compound  space group  system  method  remark  result
alpha-quartz SiO2  -  (As_Si + v_Si) complex, charge 0, spin 1/2, about C1 symmetry, nucleus: O with 1 O at 1.33 Å and 1 Si at 1.69 Å, part of the defect, 1.33 Å from the atom with the most spin  PBEsol on HSE06 geometries  -  ¹⁷O isotropic hyperfine coupling constant -10.9 MHz; electron–nuclear dipolar coupling constant T for ¹⁷O (A∥ = A_iso + 2T) -52.8 MHz; ¹⁷O quadrupole coupling constant -11.8 MHz; N↑ − N↓ in the atom's Voronoi cell 0.299 electrons
monoclinic HfO2  -  Au_i, charge +2, spin 1/2, about Ci symmetry, nucleus: O with 1 Au at 2.10 Å and 3 Hf at 2.18 to 2.21 Å, 2.1 Å from the atom with the most spin, mean of 2 alike  r2SCAN on HSE06 geometries  this charge is never the stable one; in a test radical the isotropic part was over 25% off the all-electron value  ¹⁷O isotropic hyperfine coupling constant -57.4 MHz; electron–nuclear dipolar coupling constant T for ¹⁷O (A∥ = A_iso + 2T) -23.9 MHz
α-Al2O3  -  F_O, charge 0, spin 1/2, about C2 symmetry, nucleus: O with 4 Al at 1.82 to 2.03 Å, 1.99 Å from the atom with the most spin, mean of 2 alike  HSE06  this charge is never the stable one  ¹⁷O isotropic hyperfine coupling constant -156 MHz; electron–nuclear dipolar coupling constant T for ¹⁷O (A∥ = A_iso + 2T) -9.87 MHz; ¹⁷O quadrupole coupling constant 2.12 MHz; asymmetry parameter η 0.77; N↑ − N↓ in the atom's Voronoi cell 0.089 electrons; s-projected spin magnetization within the atom's PAW sphere 0.016 electrons
InGaZnO4  P2/m  (Ga_Zn + Zn_Ga) complex, Ga and Zn ordered in rows, charge +1, spin 1/2, about C1 symmetry, nucleus: O with 3 Zn at 1.96 to 2.01 Å and 1 Ga at 2.01 Å, 2.59 Å from the atom with the most spin  DD-PBE0 on HSE06 geometries  -  ¹⁷O isotropic hyperfine coupling constant -14.2 MHz; electron–nuclear dipolar coupling constant T for ¹⁷O (A∥ = A_iso + 2T) -19.3 MHz; ¹⁷O quadrupole coupling constant -2.77 MHz; N↑ − N↓ in the atom's Voronoi cell 0.111 electrons